DFT results

Ni<sub>5</sub>Zn<sub>2</sub> (Cccm, no. 66) was studied in r2SCAN meta-GGA, where its E<sub>form</sub> equals -0.04 eV per atom. Within r2SCAN meta-GGA, Ni4Fe4PdS8 (F-43m) is found to have an E<sub>form</sub> of -0.49 eV per atom. MgRu<sub>2</sub>Si (Cmcm, no. 63) was studied in r2SCAN meta-GGA, where its E<sub>form</sub> equals -0.41 eV per atom. Ba<sub>2</sub>AlUO<sub>6</sub> (Fm-3m, no. 225) was studied in r2SCAN+U, where its E<sub>form</sub> equals -3.44 eV per atom. Na<sub>3</sub>Li<sub>2</sub>NpO<sub>6</sub> (C2/m, no. 12) was studied in r2SCAN meta-GGA, where its E<sub>form</sub> equals -2.34 eV per atom. Within r2SCAN+rVV10, Tl<sub>5</sub>Al<sub>3</sub>Se<sub>8</sub> (P-42m, no. 111) is found to have an E<sub>form</sub> of -0.74 eV per atom. BaMgAg (Pnma, no. 62) was studied in r2SCAN meta-GGA, where its E<sub>form</sub> equals -0.20 eV per atom. Y4FeGa6Ge6 (Im-3m) was studied in r2SCAN meta-GGA, where its E<sub>form</sub> equals -0.46 eV per atom. ZrCu6In6 (Immm) was studied in r2SCAN meta-GGA, where its E<sub>form</sub> equals -0.13 eV per atom. C21H15FO (C2) was studied in r2SCAN+rVV10, where its E<sub>form</sub> equals -0.08 eV per atom. Within r2SCAN+rVV10, C<sub>18</sub>H<sub>18</sub>N<sub>8</sub>NiO<sub>2</sub> (P-1, no. 2) is found to have an E<sub>form</sub> of -0.07 eV per atom. Hf5TiC5 (C2/m) was studied in r2SCAN meta-GGA, where its E<sub>form</sub> equals -0.94 eV per atom. Within r2SCAN meta-GGA, HfZr<sub>3</sub> (Pmmn, no. 59) is found to have an E<sub>form</sub> of 0.01 eV per atom. Rb<sub>3</sub>La<sub>2</sub>SmS<sub>6</sub> (C2/m, no. 12) was studied in r2SCAN+rVV10, where its E<sub>form</sub> equals -2.18 eV per atom. Ba<sub>3</sub>Au<sub>4</sub> (Immm, no. 71) was studied in r2SCAN meta-GGA, where its E<sub>form</sub> equals -0.80 eV per atom. Ca8MgCu2 (C2/m) was studied in r2SCAN meta-GGA, where its E<sub>form</sub> equals 0.00 eV per atom.